Calculated properties

ordered PbZr0.5Ti0.5O3 (space group P4mm, No. 99) was studied in MACE-MPA-0 (machine-learned potential), where its ΔE (vs. Pmm2 phase) equals -6.41 meV per atom.